Formula & System & Theory & Entropy relative to the separated reactants at 298 K and 1 bar [J/(mol K)] & Hirshfeld fragment charge (first reactant) [e] \\
\hline
an intermediate of the gas-phase oxidative addition Ru(cod)(CO)2 + HCl → RuH(cod)Cl(CO)2 & singlet, with both the old and the new bonds; cod: 1,5-cyclooctadiene & ωB97X-D3(BJ) & -141.9 & 0.03 \\